| crystal | symmetry | case | theory | remark | result |
|---|---|---|---|---|---|
| Ba3GeTe | Pnma, no. 62 | - | r2SCAN+rVV10 | - | volume 44.8 A^3/atom |
| Rh2PtBi2Sb | P63/mmc | - | r2SCAN+rVV10 | - | G 42 GPa; Young's modulus (Y) 114 GPa |
| NaAsTe | R-3, no. 148 | - | DFT (r2SCAN) | - | volume 31.8 A^3/atom |
| AgSb2Se6 (11-21) surface | P-31m, no. 162 | - | r2SCAN+rVV10 | perhaps lowered by a distortion | surface energy γ 0.35 J m-2 |
| CsLi2Bi | R-3m | - | r2SCAN+rVV10 | - | volume 33.5 A^3/atom |
| HfH2TeO6 (01-1) surface | P1, no. 1 | - | r2SCAN+D4 | may be polar | surface energy γ 1.09 J m-2 |
| Zn2Ti3O8 | P63mc, no. 186 | - | r2SCAN+rVV10 | - | heat of formation -2.83 eV per atom |
| indium monoiodide | Cmcm, no. 63 | H_i | the study of a defect (r2SCAN, against HSE06's band edges, with one trapped carrier's self-interaction removed) | - | mid-gap defect formation energy in the most favourable chemical-potential limit 1.65 eV |
| SiAsS | Pnna, no. 52 | - | HSE06+D3 | - | computed direct band gap 3.24 eV; computed E_gap with SO coupling 3.01 eV; mass density 3.38 g/cm^3; energy above the convex hull of competing phases 16 meV atom⁻¹ |
| Th3SiS8 | I-42m, no. 121 | - | hybrid DFT (HSE06) | - | computed band gap 2.87 eV |
| PdPt2Sn3S3 | Pca21, no. 29 | - | r2SCAN+rVV10 | - | volume 19.3 A^3/atom |
| Ta3SnC2 | P63/mmc | (0001) surface | DFT (r2SCAN) | on the Ta side of (0001), next to Ta | r²SCAN barrier height ΔE‡ for dissociating adsorbed H2O 0.43 eV; r2SCAN transition-state energy for H2O dissociation -0.36 eV; r2SCAN final-state (FS) energy of H2O split into neighbouring adsorbates -2.68 eV |
| Ti3Ga2N2 | P-3m1, no. 164 | - | DFT (r2SCAN) | - | heat of formation -1.22 eV per atom |
| Ag4PbMg13In2Te20 (111) surface | I-4, no. 82 | - | r2SCAN+rVV10 | may be polar | surface energy γ 0.49 J m-2 |
| Lu2Hf3ZrC3N3 | Pmma | - | DFT (r2SCAN) | - | heat of formation -1.55 eV per atom |
| Ru3IrTe8 | P2/m | - | DFT (r2SCAN) | - | net spin moment 0.00 μ_B/atom |
| MnNi | Pnma, no. 62 | - | DFT (r2SCAN) | - | mass density 7.91 g/cm^3; energy above the convex hull of competing phases 88 meV atom⁻¹; cohesive energy Ec 4.14 eV per atom; total DOS at the Fermi energy 0.41 per eV per atom |
| Cs2CaCl4 | I4/mmm, no. 139 | - | DFT (r2SCAN) | - | volume 35.8 A^3/atom |
| Rb2Zn2ThSe3S2 | Cmcm, no. 63 | - | DFT (r2SCAN) | - | mass density 4.74 g/cm^3; energy above the convex hull of competing phases 25 meV atom⁻¹; cohesive energy Ec 3.86 eV per atom |
| ZnTa3S6 | P63/mcm, no. 193 | - | DFT (PBEsol) | - | volume 18.0 A^3/atom |
| Lu2RuAl | P4/mmm, no. 123 | - | DFT (r2SCAN) | - | heat of formation -0.51 eV per atom |
| Na5InO4 | Pmmn, no. 59 | - | DFT (r2SCAN) | - | self-trapping energy EST of a hole 0.53 eV; self-trapped hole level depth 1.45 eV |
| CaRh2B2 | Fddd, no. 70 | V_Ca×, Ca-rich growth conditions | DFT (r2SCAN) | - | E_f 3.45 eV |
| Pb(SO4)F2 | P21/c, no. 14 | - | r2SCAN+rVV10 | - | average electron effective mass 0.80 m₀ |